{"compound": "hydroxylated α-cristobalite SiO2(101) (single silanols, 4.9 OH/nm²)", "system": "band of the Si-O stretch of OH bonded to Si (mixed with the motion of the slab's own bonds; the highest in wavenumber of 3 such; one mode per cell) at the reacting site after the step O-H* + SiPh(OMe)3 → O-SiPh(OMe)2* + MeOH, A_cell = 1.6 nm²", "method": "r2SCAN+rVV10", "remark": "such values missed their lab check in r2SCAN+rVV10; the product may have lower forms", "harmonic wavenumber [cm-1]": 1008, "harmonic wavenumber with D in place of H [cm-1]": 975}
{"compound": "wurtzite AlN", "space_group": "P63mc", "system": "S on N's site next to Zr on Al's site, charge -1, spin 1/2, about C1 symmetry, nucleus: Zr with 4 N at 2.13 to 2.50 Å and 1 S at 2.42 Å, part of the defect and with the most spin", "method": "r2SCAN on HSE06 geometries", "remark": "hardly checked against measurements for such a metal; the ground state is unsure; the orbital term is left out, and may be large; the isotropic part lacks core polarization; in a test radical the isotropic part was over 25% off the all-electron value", "axial ⁹¹Zr hyperfine coupling b (A∥ = a + 2b) [MHz]": 10.1}
{"compound": "a-HfO2 with OH coverage of 6.7 nm⁻²", "system": "F atom (bonded to C, and to Hf of the surface) of intact adsorbed CH3F, 0.84 nm⁻² coverage", "method": "PBEsol ΔSCF on r2SCAN+rVV10 geometries", "remark": "its lab check passed, but had no case like this; one small patch, and a learned potential made the glass", "core-level F 1s binding energy (from the vacuum level of the adsorbate-free surface, calibrated to one measured line) [eV]": 692.21}
{"compound": "N on Si's site near the interface of SiO2 on Si(001)", "system": "8.9 Å into the Si from interface 1, at a site bonded to 4 Si", "method": "TASK", "remark": "one site in one model; shallow levels aren't counted", "stable charge with the Fermi level at the VBM of Si [e]": 1, "stable charge with the Fermi level at the CBM of Si [e]": -1}
{"compound": "CHC adsorbed on Ir(100)", "system": "lateral cell area: 1.19 nm²", "method": "rev-vdW-DF2", "mean formation energy per adsorbate (0.8 per nm², against CH4(g) and H2(g)) [eV]": 1.64, "mean formation energy per adsorbate (3.4 per nm², against CH4(g) and H2(g)) [eV]": 1.66, "mean formation energy per adsorbate (5.0 per nm², against CH4(g) and H2(g)) [eV]": 1.78, "mean formation energy per adsorbate (6.7 per nm², against CH4(g) and H2(g)) [eV]": 1.96, "mean formation energy per adsorbate (7.6 per nm², against CH4(g) and H2(g)) [eV]": 2.23, "mean formation energy per adsorbate (8.4 per nm², against CH4(g) and H2(g)) [eV]": 2.52}
{"compound": "gas-phase reaction MoO2I2 + (CH3)2NNH2 → MoO2(CH3N(CH3)NH)I + HI", "method": "transition-state theory with Eckart tunneling on PBE0-D3(BJ)//ωB97X-D3(BJ)", "remark": "the same calculation in ωB97M-V missed its lab check on rates", "log10 of the rate constant in cm³ molecule⁻¹ s⁻¹ (100 °C, high-pressure limit)": -16.2, "log10 of the rate constant in cm³ molecule⁻¹ s⁻¹ (200 °C, high-pressure limit)": -16.2, "log10 of the rate constant in cm³ molecule⁻¹ s⁻¹ (300 °C, high-pressure limit)": -16.2, "log10 of the rate constant in cm³ molecule⁻¹ s⁻¹ (400 °C, high-pressure limit)": -16.1}
{"compound": "cleavage of adsorbed cyclo[CH(SiH)CHCHCHCH] into adsorbed cyclopentadienyl and adsorbed SiH on the mixed Si/Ti-terminated Ti5Si3(0001) surface", "method": "harmonic transition-state theory on optB88-vdW//rev-vdW-DF2", "remark": "the same calculation in rev-vdW-DF2 missed its lab check on barriers; the program warned about an electronic state", "log10 of the forward rate constant in s⁻¹ (200 °C)": 11.3, "log10 of the forward rate constant in s⁻¹ (300 °C)": 11.7, "log10 of the forward rate constant in s⁻¹ (400 °C)": 12.0, "log10 of the backward rate constant in s⁻¹ (300 °C, per site at unit coverages)": 1.1}
{"compound": "C-type Y2O3", "system": "hafnium atom occupying an yttrium lattice site complexed with a silicon atom occupying an yttrium lattice site (HfY–SiY), charge state -2, Y site with 6 O neighbours at 2.25–2.33 Å and Y site with 6 O neighbours at 2.28 Å", "method": "r²SCAN", "Bader charge of Y (one atom 4.4 Å from the defect's centre) [e]": 2.12, "Bader charge of O (one atom 4.5 Å from the defect's centre) [e]": -1.45, "Bader charge of O (one atom 4.8 Å from the defect's centre) [e]": -1.46, "Bader charge of O (one atom 5.1 Å from the defect's centre) [e]": -1.46}
{"compound": "amorphous ternary oxide containing indium and zinc in a mole ratio of 1 to 5", "system": "O atom (bonded to 3 Zn; 3.67 Å from the defect) at interstitial H (charge +1; as a hydroxyl; nearest metals In at 2.5 Å, Zn at 2.5 Å, Zn at 2.6 Å, Zn at 2.8 Å and Zn at 2.8 Å)", "method": "LAK on r2SCAN geometries", "remark": "such values missed their lab check; a learned potential made the glass; includes a lasting rearrangement of the glass", "quadrupole coupling C_Q of ¹⁷O [MHz]": 4.11}
{"compound": "GaAs(110) (clean surface)", "system": "F atom (bonded to As of the surface) of reacted XeF2 (split into Xe (with no bond to the surface), F (on Ga) and F (on As)), 0.74 nm⁻² coverage", "method": "r2SCAN ΔSCF on r2SCAN+rVV10 geometries", "remark": "not checked against measurements; other products may be lower", "core-level F 1s binding-energy shift (relative to F bonded to Xe in gaseous XeF2) [eV]": -1.97, "initial-state part of the F 1s shift (relative to F bonded to Xe in gaseous XeF2) [eV]": 0.08, "final-state (screening) part of the F 1s shift (relative to F bonded to Xe in gaseous XeF2) [eV]": -2.05}
{"compound": "diamond (C)", "system": "substitutional niobium (NbC), charge 0, spin 1/2, about D2d symmetry, nucleus: Nb with 12 C at 1.89 to 2.59 Å, part of the defect and with the most spin", "method": "PBEsol on HSE06 geometries", "remark": "transition-metal guests' couplings missed their lab check; much of the isotropic part may be the PAW potential's error; the PAW potential put a test molecule's isotropic part far off; the orbital term is left out, and may be large", "isotropic ⁹³Nb hyperfine coupling a [MHz]": -43.8}
{"compound": "In-Ga-Zn oxide (amorphous, 3:2:1 metal atomic ratio)", "system": "In atom (with a share of the trapped electrons; neighbours O at 2.10, 2.20 and 2.21 Å; nearest metal Ga at 2.74 Å; 2.1 Å from the defect) at an O vacancy holding one H (charge -1; as H on metal; the missing O was bonded to 2 In and 2 Ga; nearest metals Ga at 1.6 Å, In at 2.1 Å, Ga at 2.2 Å, In at 2.8 Å and Zn at 3.4 Å)", "method": "r2SCAN ΔSCF", "remark": "not checked against measurements; a learned potential made the glass; it may ionize in a larger cell; metals trap two of the electrons, and in HSE06 such forms are almost never as stable as charge +1; without the cell's charged background, about 0.2 eV higher per unit of positive charge", "core-level In 3d binding-energy shift (relative to its element's mean in the defect-free film) [eV]": -0.35}